Simulation summary

compound, theory, remark, binding energy of the free neutral atom to the sheet (positive if bound) [eV]
Cl_ad on free-standing ML 2H-MoS2 at 4% tensile biaxial strain, rev-vdW-DF2, not checked against measurements, 1.02